HSE06+D3 run on In7Sb24AsS48 (Cm) finished: heat of formation = -0.28 eV/atom
r2SCAN+rVV10 run on Hg8Zn3FeSe12 (P1, no. 1) finished: heat of formation = -0.38 eV/atom
r2SCAN+U run on FeGa2O4 (Imma) finished: heat of formation = -1.98 eV/atom
r2SCANh run on Hg7Zn24SnS32 (Cm, no. 8) finished: heat of formation = -0.81 eV/atom